Crystal	Symmetry	Functional	V/N [Å³ per atom]
AuO2	Pnma	r2SCAN+rVV10	12.1
triclinic Er8BeAl7O24	P1	r2SCAN0	9.9
monoclinic PdAu9Ta12N10	Pm	r²SCAN	13.2
Al2S3	R3m	vdW-DF3-opt2	19.4
monoclinic Bi6CuZr6S19Cl5	P2_1/m	r2SCAN+rVV10	24.1
tetragonal CsGdRu4Si4	P4/mmm	r²SCAN	20.9
monoclinic Rb2GdLuO4	P2/m	HSE	17.1
orthorhombic CsCu2VSe4	Pma2	r²SCAN	29.8
orthorhombic Ir8Pd3Hg3ZnGa3Al6	Pmm2	r²SCAN	14.9
monoclinic RaCa7W7MoO32	C2	r2SCANh	13.5
hexagonal K2In3Sn2B4N4	P-6m2	r²SCAN	22.0
rhombohedral ThCo3	R-3m	r²SCAN	15.2
hexagonal Sr2CaSbBO3	P6_3/mmc	r²SCAN	20.2
cubic Zr3Pt3Sb4	I-43d	r²SCAN	21.1
hexagonal Cs2La4IrSi11	P-6m2	r²SCAN	24.5
monoclinic Ca4La2Ga5Hf2Si4BO28	C2	HSE	12.4
cubic Lu3Sb5O12	I-43m	r²SCAN	15.2
Pd6Zn2B	I4/m	r²SCAN	14.0
cubic Ba2AlNbO6	Fm-3m	HSE	12.6
tetragonal ScNbF7	P4_2nm	BEEF-vdW	14.3
triclinic Mg8MoSn7Sb15I	P1	r2SCAN+rVV10	34.4
ScAlTe	P4/nmm	r²SCAN	23.1
orthorhombic Ni4InSn3	Pmmn	r²SCAN	17.1
trigonal Hf5Hg3N3	P3m1	r²SCAN	16.1